| compound | space group | method | shear modulus G [GPa] | Young's modulus (Y) [GPa] |
|---|---|---|---|---|
| ZrCuGe | Pnma | r2SCAN meta-GGA | 79 | 200 |
| SrCu₃Al₅ | #62 | r2SCAN meta-GGA | 50 | 127 |
| SrZr₃N₄ | #139 | r2SCAN meta-GGA | 145 | 354 |
| V3Co | Fm-3m | r2SCAN meta-GGA | 83 | 216 |
| Dy2SbSe | Pmmn | r²SCAN+rVV10 | 46 | 115 |
| GdZrSb | #139 | r2SCAN meta-GGA | 36 | 95 |
| YCrTeO₆ | #163 | r2SCAN meta-GGA | 80 | 205 |
| CuMg₁₄AlO₁₆ | #47 | r2SCAN meta-GGA | 122 | 296 |
| Cd2Pb2SbP3 | C2 | r²SCAN+rVV10 | 23 | 59 |
| ThRhSn | #189 | DFT-LDA | 57 | 151 |
| LiTaO₂ | #194 | r2SCAN meta-GGA | 118 | 290 |
| L12 Pd₃Au | - | r2SCAN meta-GGA | 48 | 131 |
| ZnNiGe₂O₆ | #15 | r²SCAN+U | 59 | 153 |
| Sc₂TiRe₃ | #166 | r2SCAN meta-GGA | 59 | 159 |
| Ho₆HfTa₅N₁₂ | #189 | r2SCAN meta-GGA | 179 | 437 |
| DyPt₂In | #194 | r²SCAN+rVV10 | 44 | 119 |